According to DFT (PBEsol), Sr6PdNi in P-31c, No. 163 has an a of 7.246 Å and a cell parameter along the c axis of 14.05 Å.

At the DFT (PBEsol) level, ScTi2Fe3 in P4/mmm, No. 123 shows an E_form of -0.3 eV atom⁻¹.

At the PET-OMat-S (machine-learned potential) level, LuCd8S9 in Cm, No. 8 (two dopants in close proximity) shows a defect pairing energy (negative when pairing is favourable) of 0.938 eV.

At the HSE06 hybrid DFT level, a neutral Sn-on-Ga antisite (4-fold site) in Ca2Au4Ga3Sn in P-4m2, No. 115 (30-site supercell, all Δμ = 0 relative to the elemental phases) (remark: doubtful: it includes the strain energy of another functional's geometry) shows an E_form of 0.3 eV.

At the HISS+SOC level, the (010) surface of YScTe3 in P21/m (6.3 Å film) shows a theoretical band gap of 1.6 eV.

At the HSE06 hybrid DFT level, a Sn-for-Pd substitution in B2 PdAl in Pm-3m, No. 221 (on 1 of 16 sublattice sites) (remark: doubtful) shows an energy of substitution of 3.2 eV.

At the HSE06 hybrid DFT level, the MgSc2Zn(110) surface in P4mm, No. 99 (8.9 Å thick film) (remark: doubtful: it includes the strain energy of another functional's geometry) shows a surface formation energy of 1.1 J m-2.

At the r2SCAN meta-GGA level, CaAg2TeSe4 in Imma, No. 74 shows an a of 8.059 Å, a b-axis length of 8.169 Å, a cell parameter along the c axis of 11.62 Å, a density of 6.074 g cm⁻³, an average nearest-neighbor distance of 2.847 Å and a minimum atomic pair distance r_min of 2.823 Å.

At the r2SCAN meta-GGA level, a neutral Ni vacancy in ScCo2NiC in P4/mmm (30-atom cell, from the pure elements) shows an E_form of 0.1 eV.

According to DFT (PBEsol), L12 TiIr3 has a near-Fermi-level density of states (DOS, window half-width ≈ 0.2 eV) of 0.666 states/eV per atom and an average vF of 4.910 10⁵ m/s.

At the r2SCAN meta-GGA level, a neutral missing N atom (5-fold site) in Mg3MnN3 in Cmcm, No. 63 (28-atom host supercell) shows a M_tot per cell of 1 μB and a largest atomic spin magnetic moment of 2.912 μB.

According to HSE06 hybrid DFT, Au2CuAg3In8 in P1 (remark: doubtful: it includes the strain energy of another functional's geometry) has a ΔE_mix vs. C2/m AuAg2In4 and C2/m AuCu2In4 of 5.623 meV per atom.

At the r2SCAN meta-GGA level, Rb2InBiBrCl5 in P1, No. 1 shows a me* of 0.53 m_e.

At the HSE06 hybrid DFT level, a Br-for-Se substitution (site 1 of 4) in Zn3In2Se6 in R3, No. 146 (on 1 of 18 sublattice sites) shows a theoretical largest Eg near the Fermi energy of 1.719 eV and a theoretical energy gap between occupied and unoccupied states of 0.000 eV.

According to HSE06 hybrid DFT, the Cs2PoAt6(111) surface in Fm-3m, No. 225 (20.7 Å thick film) has an IP of 5.9 eV.

At the DFT (PBEsol) level, a neutral missing Y atom (site 3 of 3) in Y6ScAlN8 in R-3m, No. 166 (48-atom host supercell) (remark: doubtful: the moment doesn't fit the electron count, so bands are partly filled on this k-mesh) shows a M_tot per cell of 1.869 μB and a largest atomic spin magnetic moment of 0.254 μB.

At the HSE06 hybrid DFT level, AgCuHgSiS4 in I-4 shows a theoretical band gap of 1.5 eV.

According to DFT (PBEsol), the HfFeGe(001) surface in I4/mmm, No. 139 (6.6 Å thick film) has a work function of 3.2 eV.

At the r2SCAN meta-GGA level, the (100) surface of NbPd4 in I4/m (9.4 Å film) shows an average nearest-neighbor distance of 2.688 Å, a separation of the film's two opposite outermost atomic planes of 8.612 Å and a minimum atomic pair distance r_min of 2.650 Å.

According to DFT-LDA, Ca3CoIn3Sn2 in P-62m, No. 189 has a near-Fermi-level density of states (DOS, window half-width ≈ 0.4 eV) of 0.549 states/eV per atom.

According to PET-MAD-S 1.6 (machine-learned potential), HfAgGe2 in P4/nmm, No. 129 (remark: without LO-TO splitting) has an ω_max(Γ) of 202 1/cm.

At the PET-OMat-S (machine-learned potential) level, the Hf2NbVN4(010) surface in Cm, No. 8 (7.8 Å thick film) shows a surface formation energy of 2.3 J m-2.

According to r2SCAN meta-GGA, Zr3TiV8N4 in I4mm, No. 107 has a density of 6.391 g cm⁻³, an average nearest-neighbor distance of 2.186 Å, an a of 4.485 Å, a cell parameter along the c axis of 20.29 Å, an average distance from Ti to its 5 nearest neighbors of 2.225 Å and an average distance from Zr to its 5 nearest neighbors of 2.243 Å.

According to DFT (PBEsol), PbCdSTe in R3m has an E_form of -0.4 eV atom⁻¹.